Computed values

compound, case, method, remark, result
OH-terminated α-cristobalite SiO2(101) with 4.9 OH nm⁻² as single silanols, "reaction O-Ge(OEt)3* + H2O → O-Ge(OH)(OEt)2* + EtOH (co-reactant's ligand exchange; following O-H* + Ge(OEt)4 → O-Ge(OEt)3* + EtOH; the grafted Ge is bonded to one O of the surface), simulation box cross-sectional area: 1.63 nm2", r2SCAN+rVV10, -, "highest occupied level of the slab (before the step, relative to vacuum) -7.25 eV; lowest unoccupied level of the slab (before the step, relative to vacuum) -1.27 eV; change in the cell's outward dipole (at the transition state, from the surface before the step) -0.07 e Å"
H-Si(111) surface with each top Si atom singly terminated, "etch step (*Si)3SiH + Br(g) → (*Si)3Si• + HBr(g) (Br• taking H), simulation box with 1.15 nm² in-plane area", r2SCAN+rVV10, "its k-points omit Γ, so the gap may be too wide", "highest occupied level of the slab (before the step, relative to vacuum) -5.05 eV; lowest unoccupied level of the slab (before the step, relative to vacuum) -3.62 eV; highest occupied level of the slab (after the step, with any gaseous product gone, relative to vacuum) -5.06 eV; lowest unoccupied level of the slab (after the step, with any gaseous product gone, relative to vacuum) -3.96 eV"
amorphous Si3N4 with 4.3 NH2 and 4.3 NH per nm², "etch step (*N)Si(OH)3 + H2O(g) → *NH + Si(OH)4(g) (H2O breaking the last Si-N back bond, with a neighbouring group of the surface as the proton's relay; once the site has reacted with 2 H2O), at the Si that starts bonded to O at 1.62, O at 1.64, O at 1.64 and N at 1.75 Å, whose 1.75 Å bond breaks, 1.16 nm² cell", r2SCAN+rVV10, "one patch of a glass that a learned potential made; one site of one small amorphous model; the surface is metastable, as it has a lower form", "highest occupied level of the slab (before the step, relative to vacuum) -5.31 eV; lowest unoccupied level of the slab (before the step, relative to vacuum) -1.26 eV"